First-principles data

Within r2SCAN meta-GGA, tetragonal MnFe₃Co₃Rh [P4/mbm] is found to have a density of 8.62 g/cm3, a cohesion energy of 4.85 eV atom⁻¹ and a D(E_F) of 0.202 per eV per atom.